DFT results

Q: What does HSE06 band edges on the r2SCAN+rVV10 line-up give for an Au(001) top electrode / P4mm PbTiO3(001) / SrO-terminated SrRuO3(001) bottom electrode stack under short-circuit conditions (17 cation planes, TiO2-terminated, cubic perovskite SrRuO3 and fcc Au electrodes strained to the film, abrupt single-domain model, P down after spontaneous switching from P up) (remark: this method missed its lab check; the top electrode is strained by up to 5.7%; sensitive to the k-mesh; carriers spilled into the film in r2SCAN+rVV10, so barriers and fields reflect a pinned band edge, not the interface)?
A: The electron Schottky barrier height with polarization pointing away from the interface is 1.41 eV, the electron injection barrier at the electrode to which the polarization points is 0.18 eV, the hole barrier height for polarization directed away from the interface is 1.45 eV and the depth of the valence-band maximum below the electrode Fermi level (P toward the interface) is 2.68 eV.

Task: estimate the PBEsol with a finer k-mesh on r2SCAN+rVV10 geometries result for an orthorhombic (Pca2_1) Hf0.5Zr0.5O2(111) ferroelectric capacitor with Ru(0001) electrodes at zero bias (6 cation planes thick, ordered alloy, hcp Ru strained to fit the film, abrupt single-domain model, polarization counted from cubic fluorite, with Mo in place of all the outermost cations and 1 O added for each outermost cation at its top interface, polarized away from the top interface) (remark: the same calculation in HSE06 missed its lab check).
Answer: electron Schottky barrier height with polarization pointing away from the interface 2.18 eV, electron injection barrier at the electrode to which the polarization points 1.82 eV, hole barrier height for polarization directed away from the interface 1.86 eV and depth of the valence-band maximum below the electrode Fermi level (P toward the interface) 2.22 eV

Q: What does HSE06 band edges on the r2SCAN+rVV10 line-up give for a short-circuited RhAl/KNbO3/RhAl (001) heterostructure with Rh-terminated RhAl and with KNbO3 in the tetragonal P4mm phase (16 cation planes, NbO2/KO terminated (bottom/top), CsCl-type RhAl electrodes strained to the film, abrupt monodomain model, P pointing toward the top interface) (remark: this method missed its lab check; the electrode is strained by up to 5.6%; sensitive to the k-mesh; carriers spilled into the film in r2SCAN+rVV10, so barriers and fields reflect a pinned band edge, not the interface)?
A: The electron Schottky barrier height with polarization pointing away from the interface is 0.21 eV, the electron injection barrier at the electrode to which the polarization points is -0.01 eV, the hole barrier height for polarization directed away from the interface is 2.71 eV and the depth of the valence-band maximum below the electrode Fermi level (P toward the interface) is 2.92 eV.

Q: What does PBEsol with a finer k-mesh on r2SCAN+rVV10 geometries give for a zero-bias junction of FE Hf0.5Zr0.5O2(001) (Pca2_1) with N-terminated TiN(111) on both sides (ordered alloy slab spanning 8 cation planes, NaCl-structure TiN constrained to the film's in-plane lattice, one domain, abrupt interfaces, 1/2 extra oxygen per outermost cation at the top interface, P referenced to cubic fluorite and pointing at that interface) (remark: the same calculation in HSE06 missed its lab check; an electrode reconstructed)?
A: The electron Schottky barrier height with polarization pointing away from the interface is 2.00 eV, the electron injection barrier at the electrode to which the polarization points is 2.39 eV, the hole barrier height for polarization directed away from the interface is 2.04 eV and the depth of the valence-band maximum below the electrode Fermi level (P toward the interface) is 1.65 eV.

Q: What does spin-polarized r2SCAN+rVV10 on geometries relaxed without spin give for a RuAl/Hf0.5Zr0.5O2/RuAl capacitor (polar Pca2_1 (001) film, (110) electrodes, short-circuited) (8 ML (cation planes), ordered, CsCl-type RuAl strained in-plane to the film, sharp interfaces, single domain, cubic-fluorite reference for P, 1/2 extra N per terminal cation at the top interface, P toward the top interface) (remark: the same calculation in HSE06 missed its lab check)?
A: The electron Schottky barrier height with polarization pointing away from the interface is 1.61 eV, the electron injection barrier at the electrode to which the polarization points is 1.39 eV, the hole barrier height for polarization directed away from the interface is 3.01 eV and the depth of the valence-band maximum below the electrode Fermi level (P toward the interface) is 3.23 eV.

Q: What does LDA on r2SCAN+rVV10 geometries give for a zero-bias junction of FE HfO2(001) (Pca2_1) with Ti-terminated TiN(111) on both sides (8 cation planes thick, rock-salt TiN strained to fit the film, abrupt single-domain model, polarization counted from cubic fluorite, with 1/2 O removed for each outermost cation at its top interface, polarized away from the top interface) (remark: the same calculation in HSE06 missed its lab check)?
A: The electron Schottky barrier height with polarization pointing away from the interface is 0.96 eV, the electron injection barrier at the electrode to which the polarization points is 1.04 eV, the hole barrier height for polarization directed away from the interface is 3.34 eV and the depth of the valence-band maximum below the electrode Fermi level (P toward the interface) is 3.27 eV.

Q: What does LDA on r2SCAN+rVV10 geometries give for an orthorhombic (Pca2_1) Hf0.5Zr0.5O2(001) ferroelectric capacitor with Mo(110) electrodes at zero bias (8 cation planes thick, ordered alloy, bcc Mo strained to fit the film, abrupt single-domain model, polarization counted from cubic fluorite, with Hf in place of all the outermost cations at its top interface, polarized toward the top interface) (remark: the same calculation in HSE06 missed its lab check)?
A: The electron Schottky barrier height with polarization pointing away from the interface is 1.27 eV, the electron injection barrier at the electrode to which the polarization points is 1.24 eV, the hole barrier height for polarization directed away from the interface is 2.71 eV and the depth of the valence-band maximum below the electrode Fermi level (P toward the interface) is 2.74 eV.

Q: What does spin-polarized r2SCAN+rVV10 on geometries relaxed without spin give for a shorted capacitor of wurtzite Al0.67Sc0.33N (0001) on Pt(111) and under Ti(0001) (8 cation planes thick, ordered alloy with zigzag chains of the rarer cation, fcc Pt and hcp Ti strained to fit the film, single domain, polarized toward the top interface) (remark: the same calculation in HSE06 missed its lab check; an electrode reconstructed; an interface reacted)?
A: The electron Schottky barrier height with polarization pointing away from the interface is 1.51 eV, the electron injection barrier at the electrode to which the polarization points is 0.87 eV, the hole barrier height for polarization directed away from the interface is 1.47 eV and the depth of the valence-band maximum below the electrode Fermi level (P toward the interface) is 2.11 eV.

Q: What does HSE06 band edges on the r2SCAN+rVV10 line-up give for a wurtzite Al0.67Sc0.33N(0001) film sandwiched between two Pt(111) electrodes under short-circuit boundary conditions (t = 8 cation planes, chain-ordered alloy with zigzag chains of the less abundant cation, fcc Pt lattice-matched to the film by strain, abrupt single-domain model, 1 ML Ru replacing the outermost electrode plane at the top interface, P toward the top interface) (remark: this method missed its lab check)?
A: The electron Schottky barrier height with polarization pointing away from the interface is 2.16 eV, the electron injection barrier at the electrode to which the polarization points is 2.18 eV, the hole barrier height for polarization directed away from the interface is 2.04 eV and the depth of the valence-band maximum below the electrode Fermi level (P toward the interface) is 2.01 eV.

Task: estimate the PBEsol in Quantum ESPRESSO on r2SCAN+rVV10 geometries result for a short-circuited NiAl/BaTiO3/NiAl (001) heterostructure with Ni-terminated NiAl and with BaTiO3 in the tetragonal P4mm phase (abrupt interfaces, CsCl-type NiAl strained to match a single-domain, TiO2-terminated film of 17 cation planes) (remark: the same calculation in HSE06 missed its lab check; carriers spilled into the film in r2SCAN+rVV10, so barriers and fields reflect a pinned band edge, not the interface).
Answer: electron Schottky barrier height with polarization pointing away from the interface 0.04 eV, electron injection barrier at the electrode to which the polarization points -0.27 eV, hole barrier height for polarization directed away from the interface 1.77 eV and depth of the valence-band maximum below the electrode Fermi level (P toward the interface) 2.08 eV

Task: estimate the LDA on r2SCAN+rVV10 geometries result for a short-circuited NiAl(001)/Zn0.67Mg0.33O(0001)/NiAl(001) capacitor with a wurtzite film and Al-terminated electrodes (8 cation planes thick, ordered alloy with zigzag chains of the rarer cation, CsCl-type NiAl strained to fit the film, single domain) (remark: the same calculation in HSE06 missed its lab check; an interface reacted; sensitive to the k-mesh; carriers spilled into the film in r2SCAN+rVV10, so barriers and fields reflect a pinned band edge, not the interface).
Answer: electron Schottky barrier height with polarization pointing away from the interface -0.61 eV, electron injection barrier at the electrode to which the polarization points -0.31 eV, hole barrier height for polarization directed away from the interface 2.26 eV and depth of the valence-band maximum below the electrode Fermi level (P toward the interface) 1.96 eV

Task: estimate the r2SCAN+rVV10 result for a wurtzite Al0.86B0.14N(0001) film sandwiched between two Pt(111) electrodes under short-circuit boundary conditions (8 cation layers thick, ordered alloy with minority cations in zigzag chains, fcc Pt strained to match the film, abrupt interfaces, single domain) (remark: the same calculation in HSE06 missed its lab check; an electrode reconstructed).
Answer: electron Schottky barrier height with polarization pointing away from the interface 3.84 eV, electron injection barrier at the electrode to which the polarization points 3.79 eV, hole barrier height for polarization directed away from the interface 1.30 eV and depth of the valence-band maximum below the electrode Fermi level (P toward the interface) 1.35 eV